According to RPBE//r2SCAN+rVV10, the etch step (*O)2(*SiF)SiF + F(g) → (*O)(*SiF)SiF2 + *O• (F• breaking the Si-O back bond, from the Si side; O inserted in two of its back bonds) on (2×1)-reconstructed Si(100) carrying one F on every dimer atom (surface unit cell of 1.18 nm²) (remark: r2SCAN+rVV10 missed its lab check on barriers; a barrierless path may exist; its electronic state is in doubt; other bonds change too; semilocal DFT tends to lower or remove radicals' barriers; the saddle covers only a later part of the step; the saddle covers only part of the step) has a transition-state energy relative to the final state, E$_{TS}$ − E$_{FS}$ of 1.37 eV.